DFT results

[optB88-vdW//r²SCAN+rVV10] bare TiN(100), reaction [C2H3O2]* + Ru(cymene)(chd) → [C2H3O2]Ru(cymene)* + chd (Ru(cymene)(chd) = (1,3-cyclohexadiene)(p-cymene)ruthenium) at a full inhibitor layer of acetic acid (bound by AcOH → C2H3O2* + ½ H2; 5.6 per nm²), less one molecule per cell,, 1.78 nm² cell (remark: not checked against measurements; a spectator ligand has slipped on or left its metal): energy of the separated products relative to the separated reactants = 2.20 eV
[transition-state theory on ωB97M-V//r²SCAN+rVV10] amorphous HfO2 surface bearing 6.7 OH groups per nm², H2O adsorbed on a full inhibitor layer of 1-hexyne (bound by BuCCH + OH* → C6H9* + H2O; 5.0 per nm²), 1.19 nm² cell, gas at 10 Pa (remark: r2SCAN+rVV10 missed its lab check on layers' densities and losses; one patch of a glass that a learned potential made; the reference surface relaxed to a lower form): log₁₀ of the equilibrium fractional surface coverage of the undissociated molecule at 250 °C, reactions excluded = -4.1
[transition-state theory on rev-vdW-DF2//r²SCAN+rVV10] amorphous SiO2 surface bearing 4.1 OH groups per nm², tris(methylcyclopentadienyl)yttrium adsorbed, 1.45 nm² cell, gas at 10 Pa (remark: not checked against measurements; one patch of a glass that a learned potential made; the slab has a lower form): log₁₀ of the equilibrium fractional surface coverage of the undissociated molecule at 250 °C, reactions excluded = -4.5